According to r²SCAN+rVV10 on rescaled r²SCAN geometries, interstitial N in MoP (space group P-6m2) (most stable site, N next to 1 P and 3 Mo, host P displaced off the lattice sites, N taken from NH3 with release of H2) (remark: not checked against measurements) has a solution energy without ZPE correction of 3.44 eV and a ΔE_sol (with r2SCAN ZPE correction) of 3.05 eV.
According to DFT-PBEsol, the band of the antisymmetric Si-C stretch of CH3 bonded to Si (mixed with the rock of CH3 bonded to Si; 2 modes per cell) at the reacting site after the step Si-H* + SiMe3(NMe2) → Si-SiMe3* + HNMe2 on Si(111), with one H on each top Si atom (1.2 nm² cell) (remark: the product may have lower forms) has a mean length of the bonds involved in the stretch of 1.877 Å.
At the RPBE//rev-vdW-DF2 level, the reaction CoCl2* → CoCl* + Cl* on Si-terminated CoSi2(111) precovered with 3.6 N(CH3)2 per nm² (1.12 nm² cell) (remark: the layer rearranges into a higher form than its reference, and a lower one may exist) shows an activation energy from the adsorbed reactant of 0.30 eV, a reverse barrier referenced to the products adsorbed separately of 1.09 eV, an apparent activation energy relative to the gas-phase reactant of -1.32 eV and a ΔE_a,app (covered − clean), with gas-phase reference states of 0.74 eV.
At the level of a mean-field microkinetic model on rev-vdW-DF2 (worse than guessing on published processes), thermal ALD of Cu on Cu(111) from Cu(acac)2, then HCHO (doses: 10 Pa for 2 s then 100 Pa for 10 s, with 5 s purges, acac: acetylacetonate) (remark: this model missed its lab check; the precursor already loosens a ligand as it lands; the model has no sink for the precursor's carbon, so any that stays limits growth; no growth of Cu; that may be false, as this functional puts deposition too far uphill) shows a net growth per cycle (GPC) of Cu at 100 °C of 0.0086 atoms/nm².
At the DFT-HSE06 level, oxygen vacancy near the a-La2O3/a-HfO2 interface (with the Fermi level at the a-La2O3 VBM and O2 molecules as reference state, 1.3 Å into a-HfO2 from interface 1, bonds to 3 hafnium and 1 lanthanum) (remark: one site in one model; the defect moves or rebonds away from this site; a lower structure may be missing; not checked against measurements) shows a formation energy for a defect charge of +2 of -1.37 eV.
At the DFT-r2SCAN level, Ta segregated to the Rh(111)/Ru(0001) coherent interface (on the Rh site 3.3 Å from the interface, 1 solute atom per 0.75 nm², 1:1 surface cell match, 0° rotation, Ru strained by -0.6% and -0.6%) (remark: not checked against measurements; an idealized interface, with no sites tried inside the Ru) shows a solute segregation energy, referenced to a substitutional site in bulk Rh (negative values favour segregation) of 0.18 eV.
According to HISS, a Si vacancy plus 4 H atoms near the interface of Si3N4 on an Si(001) substrate (3.8 Å deep in Si, measured from interface 1) (remark: one site in one model; not checked against measurements) has a binding energy against dissociation into 4 free H atoms (positive = bound), with charge +1 conserved of 11.99 eV.
According to DFT-r2SCAN, one Ca atom inserted into a silicon-rich a-SiN:H network containing 13% hydrogen (in the 0 charge state, mean over the most stable site of each cell) (remark: this method missed its lab check; the glass is a bond-switching model) has a separation of the calcium atom from its closest neighbor of 2.15 Å.
At the DFT-r2SCAN level, an O monovacancy near the interface of ZnO(11-20) capped with amorphous Al2O3 (3.5 Å from interface 2 in a-Al2O3, coordinated by 3 Al) (remark: one site in one model; a nearby site is lower; a lower state of another sort isn't counted; not converged with the cell's size; a lower structure may be missing; the same calculation in HSE06 missed its lab check) shows a U_eff = E(q+1) + E(q−1) − 2E(q) at q = +1 of 0.16 eV.
At the G0W0@ωB97X-D3(BJ)//ωB97X-D3(BJ) level, gaseous Zr(OMe)4(NHMe2) (name: (dimethylamine)tetramethoxozirconium) (remark: not checked against measurements) shows an ionisation energy of occupied level 19, counted from the highest, degenerate levels grouped of 29.2 eV and an ionisation energy of occupied level 20, counted from the highest, degenerate levels grouped of 36.6 eV.
According to DD-PBE0 on HSE06 geometries, a B substitutional on Si neighboring a S substitutional on O in α-quartz SiO2 (charge 0, spin 1/2, about C1 symmetry, nucleus: O with 2 Si at 1.61 to 1.62 Å, 2.93 Å from the atom with the most spin) has a ¹⁷O Fermi contact term of -9.12 MHz, a ¹⁷O anisotropic HFCC A_aniso (A∥ = A_iso + 2A_aniso) of -4.06 MHz, an electric quadrupole interaction constant eQV_zz/h of O-17 of -5.13 MHz and a Voronoi spin population of the atom of 0.024 electrons.
At the r²SCAN-D4/SMD//B3LYP-D4 level, the cleavage of the Si–N bond of the silicon nitride cluster model Si(NHSiH3)(NH2)2-NH2 by HF in aqueous solution (3 added explicit waters, c(etchant) = 1 mol/L, along the associative path) (remark: this method missed its lab check; the change with temperature is unreliable; ωB97M-V's Si-N barriers are far below those from measured etch rates) shows a log₁₀(k_TST/s⁻¹) per bond (80 °C, [etchant] = 1 M) of 9.7.
At the DFT-r2SCAN level, an O vacancy in the interfacial region of orthorhombic Hf0.5Zr0.5O2(100) on amorphous Al2O3 (layer: amorphous Al2O3, distance from interface 2: 1.0 Å, bonded atoms: 2 Al + 1 Zr) (remark: one site in one model; a lower structure may be missing; the same calculation in HSE06 missed its lab check) shows a U_eff = E(q+1) + E(q−1) − 2E(q) at q = +1 of 0.48 eV.
According to DFT-HSE06, an O vacancy near the interface of m-ZrO2(001) on a-SiO2 (1.9 Å from interface 2 in a-SiO2, coordinated by 2 Si) (remark: one site in one model; a metastable level; not converged with the cell's size; this method missed its lab check) has a thermodynamic transition level ε(+2/+1) referenced to the valence band maximum of monoclinic ZrO2 of 4.40 eV, a depth of the (+2/+1) transition level below the m-ZrO2 conduction-band edge of 0.81 eV, a (+2/+1) charge transition level above the VBM of amorphous SiO2 of 5.02 eV and a (+2/+1) charge transition level below the CBM of amorphous SiO2 of 2.46 eV.
At the level of a mean-field microkinetic model on optB88-vdW//rev-vdW-DF2 (worse than guessing on published processes), Ir growth on Ir(100) by thermal ALD with successive exposures to (1,5-cyclooctadiene)(cyclopentadienyl)iridium, O2 and H2 (doses: 10 Pa for 2 s then 100 Pa for 10 s then 100 Pa for 10 s, with 5 s purges, cod: 1,5-cyclooctadiene) (remark: this model missed its lab check; the model has no sink for the precursor's carbon, so any that stays limits growth) shows an ALD window start temperature (temperature scan 50 to 400 °C) of 225 °C.
According to LAK on r²SCAN geometries, an In atom (neighbours O at 2.10, 2.15, 2.18, 2.18, 2.25 and 2.39 Å; nearest metal Ga at 3.07 Å; 4.1 Å from the defect) at an O vacancy with one H 6.0 Å away (charge 0; as H on metal; the missing O was bonded to 1 In and 2 Ga; the metals nearest to the vacant site are In at 2.0 Å, Zn at 2.2 Å, Ga at 2.5 Å, Ga at 3.0 Å and In at 3.1 Å) in amorphous InGaZnO_x (In/Ga/Zn molar ratio 2/3/1) (remark: a learned potential made the glass; this form is never the stable one in HSE06) has a s contribution to the local spin moment in the PAW sphere of 0.008 electrons, a p-orbital spin population in the atom's PAW sphere of 0.004 electrons and a d-orbital spin population in the atom's PAW sphere of 0.001 electrons.
At the PBEsol on HSE06 geometries level, N on O's site next to N on O's site in rutile GeO2 (space group P42/mnm) (charge -1, spin 1/2, about C1 symmetry, nucleus: Ge with 5 O at 1.89 to 1.90 Å and 1 N at 1.92 Å, 1.92 Å from the atom with the most spin) shows a germanium-73 quadrupole coupling constant (QCC) of -16.9 MHz and a Voronoi spin population of the atom of -0.003 electrons.
According to PBEsol on r²SCAN+rVV10 geometries, an isolated slab with 6 metal-atom layers built from bulk antipolar Pbca HfO2 in the (001) orientation (Miller indices on a 10.0 × 5.2 × 5.0 Å lattice, bare, 1 Si dopant(s) on Hf sites per 52 Å², dopants in cation layer 2) (remark: the same calculation in r2SCAN+rVV10 missed its lab check; includes a lasting rearrangement of the host) has a silicon segregation energy ΔE_seg (zero at the film center, negative = more stable) of -1.541 eV per Si.
According to RPBE at r²SCAN's lattice, a B substitutional on Ge neighboring an O interstitial defect in zincblende SiGe (an ordered alloy, charge -1, Cs symmetry, local vibrational mode: the 3rd highest of 11, an asymmetric Si-B-Si stretch) has an ω_harm (64-site cell, 1 k-point) of 622 cm-1.
According to DFT-HSE06, a Si atom (bonded to 1 O at 1.66 Å and 2 Si at 2.31 to 2.32 Å; 0.0 Å from the defect's centre; 0.6 Å into the Si from the Si/SiO2 interface at the channel's upper face) at a Si dangling bond (backed by two Si and one O) (charge 0; spin moment 1 μB; 0.6 Å into the Si from the Si/SiO2 interface at the channel's upper face) in a stack of film of HfO2 on SiO2-covered Si(001) (remark: one small model of the interface) has an IAO-derived net atomic charge q(Si) in the ground state of 0.52 e.
According to LDA on r²SCAN+rVV10 geometries, a shorted capacitor of tetragonal (P4mm) BaTiO3 (001) between RuO2-ended SrRuO3(001) electrodes (17 cation planes thick, ending in BaO, cubic perovskite SrRuO3 strained to fit the film, abrupt single-domain model, with La in place of all the outermost cations at its top interface, polarized away from the top interface, reached by spontaneous reversal from the opposite polarity) (remark: not checked against measurements; sensitive to spin; a band edge is near the Fermi level in r2SCAN+rVV10, so carriers may spill into the film; sensitive to spin in the reference capacitor) has a shift of the top interface's electron barrier from the stoichiometric interface's (with the stoichiometric capacitor polarized the opposite way) of 0.11 eV.
At the DFT-HSE06 level, Os on Ti's site in rutile TiO2 (space group P42/mnm) (charge 0, spin 1, about D2h symmetry, nucleus: O with 2 Ti at 1.90 to 1.97 Å and 1 Os at 2.01 Å, 2.01 Å from the atom with the most spin, mean of 4 alike) shows a ¹⁷O Fermi contact term of -1.57 MHz, a ¹⁷O anisotropic HFCC A_aniso (A∥ = A_iso + 2A_aniso) of -4.29 MHz, an electric quadrupole interaction constant eQV_zz/h of O-17 of -3.91 MHz, a η_Q of 0.39, a Voronoi spin population of the atom of 0.053 electrons and a p-orbital spin population in the atom's PAW sphere of 0.031 electrons.
According to optB86b-vdW on r²SCAN geometries, vacancy-mediated Os diffusion in HfN (space group Fm-3m) (substituting for N, as a complex with a vacant N site) (remark: the same calculation in r2SCAN missed its lab check) has an extrinsic diffusion activation energy (fixed vacancy concentration) of 3.17 eV.
At the RPBE level, the Co monomer on Mo(110) with a quarter of the first-layer atoms replaced by Cu (remark: the same calculation in r2SCAN+rVV10 missed its lab check on metal adatoms; functionals disagree on its spin; the added element's arrangement is assumed) shows an E_ads (vs. isolated atom, negative = bound) of -3.796 eV.